Computed values

Calculations on Ti3Se (Cmcm) with r2SCAN yield a ΔEf of -0.70 eV per atom. Calculations on the perite BiClO2Pb (010) surface with r²SCAN+rVV10 yield an electron affinity Eea calculated with a semilocal XC functional of 4.22 eV and a VBM depth below vacuum (semi-local functional) of 6.67 eV.